DFT results

osmium in P6_3/mmc, no. 194, bound vacancy–carbon pair, vacancies in equilibrium, under 1 bar each of CH4 and H2, if no compound forms | RPBE on rescaled r²SCAN geometries (remark: not checked against measurements) | log10 of the carbon solubility (atoms per host atom) at 100 °C: -67.2 | log10 of the carbon solubility (atoms per host atom) at 400 °C: -34.5 | log10 of the carbon solubility (atoms per host atom) at 800 °C: -19.2